When osmium on a ruthenium site at an I2-type (0001) stacking fault in ruthenium (P6$_{3}$/mmc) is calculated with r2SCAN (remark: this method missed its lab check), the Δγ per 1% of sites (dilute random solution estimate) is 0.8 mJ/m². We ran LAK on r2SCAN geometries on an O atom (bonded to 3 In and 1 Ga; to 2 In and 1 Ga without the defect; 2.51 Å from the defect) at interstitial H (charge -1; as H on metal; nearest metals In at 1.9 Å, In at 2.0 Å, Ga at 2.8 Å, Ga at 3.0 Å and In at 3.5 Å) in amorphous In-Ga-Zn oxide (In:Ga:Zn = 3:2:1) (remark: such values missed their lab check; a learned potential made the glass; the structure isn't a minimum in HSE06; usually not the lowest form at this charge) and found that its nuclear quadrupole coupling constant C_Q of ¹⁷O is -2.77 MHz. We ran harmonic transition-state theory on optB88-vdW//rev-vdW-DF2 on the reaction Ti(N(CH3)2)(Cp)* → Ti(N(CH3)2)* + (Cp)* on Si-terminated C54-TiSi2(111) (remark: the same calculation in rev-vdW-DF2 missed its lab check on barriers; no saddle, and the path may rise further) and found that its decadic logarithm of the forward rate coefficient in s⁻¹ at 200 °C is -4.0, its decadic logarithm of the forward rate coefficient in s⁻¹ at 300 °C is -1.0 and its decadic logarithm of the forward rate coefficient in s⁻¹ at 400 °C is 1.2. When gaseous MoCl2(PMe3)⁻ (sextet, anion of: dichloro(trimethylphosphine)molybdenum) is calculated with r2SCAN-D4//ωB97X-D3(BJ) (remark: the doublet is spin-contaminated, so the true gap may differ much; a ground state's spin is unsure), the electronic spin-splitting energy, E(S = 1/2) − E(S = 5/2) is 0.43 eV. We ran HSE06+rVV10 on r2SCAN+rVV10 geometries on one cadmium atom on a suspended hexagonal BN single layer with one boron monovacancy (remark: the same calculation in r2SCAN+rVV10 missed its lab check) and found that its adsorption energy at the most stable site, relative to the isolated atom (positive = bound) is 2.95 eV, its transition-state energy for penetration relative to the free atom is -1.29 eV, its ΔE at the most stable site, relative to an adatom on the defect-free sheet is -2.78 eV and its ΔE$_{TS}$ for passing through the sheet (ref. adatom on pristine sheet) is -1.13 eV. When the aqueous half-reaction [Sn(HPO4)(OH)4(H2O)]²⁻ + 2 H⁺ + 2 e⁻ ⇌ [Sn(HPO4)(OH)2]²⁻ + 3 H2O (ligand, in any protonation state: phosphate) is calculated with ωB97M-V/SMD//B3LYP-D4 with no outer waters (remark: this method missed its lab check; the method's mean absolute error on like measurements is 0.49 V), the standard reduction potential E° versus the standard hydrogen electrode is 0.17 V. We ran r2SCAN on a suspended (110)-oriented film, 2.95 nm in thickness, of ruthenium aluminide (Pm-3m) (14 atomic layers thick, [001] transport at 300 K, states projected onto atom-centered spheres) (remark: magnetic here, unlike the bulk, perhaps spuriously; functionals differ widely on its moments) and found that its proportion of conductance from surface states in the ballistic limit (weight within 5 Å of the surface exceeding 75%) is 2 %. When NaCl-type GaN with 25% Zn and 12.5% Nb substitution on the cation sublattice (fully relaxed Ga$_{30}$Zn$_{12}$Nb$_{6}$N$_{48}$ supercell, one special quasi-random structure) is calculated with HSE06 on r2SCAN+rVV10 geometries (remark: the same calculation in r2SCAN+rVV10 missed its lab check), the energy difference from the wurtzite phase, E − E$_{wurtzite}$ is 636.8 meV per formula unit. When the gas-phase reaction Al(CH3CH(CH3)O)(CH3)2 + Si(O)(OSiH3)3 → Al(CH3C(CH3)O)(CH3)2 + Si(OH)(OSiH3)3 (second reactant: a molecular model of a non-bridging oxygen, which is an Si-O radical; surface modeled: silica) is calculated with ωB97X-D3(BJ), the reacting C-H bond length in reactant 1 is 1.11 Å, the Mayer bond order (MBO) of the reactive C–H bond in the first reactant is 0.92, the Hirshfeld charge of Al in the first reactant is 0.61 e and the first-reactant Hirshfeld net charge on the reacting C is 0.03 e. When the reaction Al(C2H5)(dmap)* → Al(dmap)* + C2H5* on Al-terminated θ-CuAl2(001) (dmap: 1-dimethylamino-2-propoxide) is calculated with harmonic transition-state theory on RPBE//rev-vdW-DF2, the decadic logarithm of the forward rate coefficient in s⁻¹ at 200 °C is 4.5, the decadic logarithm of the forward rate coefficient in s⁻¹ at 300 °C is 5.9, the decadic logarithm of the forward rate coefficient in s⁻¹ at 400 °C is 6.8 and the common logarithm of the rate constant of the back reaction in s⁻¹ per site, at 300 °C and unit coverages is 6.7. We ran HISS + transition-state theory with a kT/h prefactor on a Si dangling bond back-bonded to three O atoms near the interface of SiO$_{2}$ on the polar (0001) and (000-1) faces of 4H-SiC (4.6 Å into the amorphous SiO2 from interface 1, the Si face, (0001), of 4H-SiC against SiO2, total charge 0, reaction: Si• + NH3 → Si-NH2 + H) (remark: one path at one site in one model; the bonds that change differ from those named; not checked against measurements) and found that its log10 of the ZPE-corrected reverse rate constant in s⁻¹ at 125 °C is 2.9 and its log10 of the ZPE-corrected reverse rate constant in s⁻¹ at 400 °C is 7.2. We ran PBEsol + Boltzmann transport with a constant relaxation time on Cd$_{2}$Au$_{4}$Ca (I4/mmm) (r2SCAN-relaxed structure) (remark: the same calculation in r2SCAN missed its lab check on Hall coefficients for a constant mean free path; a component's sign depends on the scattering that is assumed) and found that its ordinary low-field Hall coefficient R$_{H}$ for B ∥ a at 295 K (negative for electrons) is 1.93 ×10⁻¹⁰ m³/C, its ordinary weak-field Hall coefficient at 295 K with the field along the c axis (negative for electron-like carriers) is 4.09 ×10⁻¹⁰ m³/C and its direction-averaged ordinary low-field Hall coefficient R$_{H}$ at 295 K (negative for electrons) is 2.65 ×10⁻¹⁰ m³/C. We ran r2SCAN on an O atom (bonded to 1 In and 2 Ga; 2.86 Å from the defect) at an O vacancy holding one H (charge -1; as H on metal; the missing O was bonded to 2 In, 1 Ga and 1 Zn; nearest metals In at 1.5 Å, In at 1.8 Å, In at 2.6 Å, In at 2.8 Å and Ga at 3.4 Å) in amorphous phase of In-Ga-Zn-O with 2:3:1 cation stoichiometry (remark: not checked against measurements; a learned potential made the glass; metals trap two of the electrons, and in HSE06 such forms are almost never as stable as charge +1; without the cell's charged background, about 0.2 eV higher per unit of positive charge; with the core hole its sign may differ) and found that its O 1s BE shift (initial state only) vs. mean O BE of the defect-free film is 0.01 eV and its initial-state ΔBE(O 1s) vs. the same atom without the defect is -0.53 eV. When an ordered monolayer of the aminosilane C8H21NSi (O-H* + R-SiMe2(NMe2) → O-SiMe2R* + HNMe2, R = butyl) on OH-covered (0001) face of α-Al$_{2}$O$_{3}$ bearing 15.3 bridging OH groups per square nanometre (surface density 2.56 molecules per nm², 2 in each cell) is calculated with BEEF-vdW on rev-vdW-DF2 geometries (remark: not checked against measurements), the reaction energy per molecule relative to the uncoated surface and gas-phase molecules (negative = favorable) is -0.32 eV. We ran r2SCAN on an O atom (bonded to 1 In, 1 Ga and 2 Zn; 2.57 Å from the defect) at an O vacancy holding one H (charge +1; as H on metal; the missing O was bonded to 1 In, 1 Ga and 2 Zn; nearest metals Zn at 1.9 Å, Zn at 1.9 Å, In at 2.3 Å, Ga at 2.9 Å and Ga at 3.6 Å) in amorphous phase of In-Ga-Zn-O with 1:1:2 cation stoichiometry (remark: not checked against measurements; a learned potential made the glass; without the cell's charged background, about 0.2 eV higher per unit of positive charge; with the core hole its sign may differ) and found that its O 1s BE shift (initial state only) vs. mean O BE of the defect-free film is 0.01 eV and its initial-state ΔBE(O 1s) vs. the same atom without the defect is 0.27 eV. When an O atom (in CH2O2; bonded to H and C; donating an H bond to O) of reacted HCOOH (turned into C2H5O2 (with CH3 from the slab, on Si)) on silylated SiO$_{2}$ (α-cristobalite, (101) face) with 2.4 –OSi(CH₃)₃ and 2.4 residual OH per nm² (surface coverage 0.61 nm⁻²) is calculated with HSE06 ΔSCF on r2SCAN+rVV10 geometries (remark: its lab check passed, but had no case like this; one of several forms of this termination; other products may be lower), the O 1s XPS peak position on a binding-energy scale zeroed at the adsorbate-free surface's vacuum level and calibrated with one measured line is 537.65 eV and the O 1s relative binding energy (substrate line set to zero) is 0.42 eV.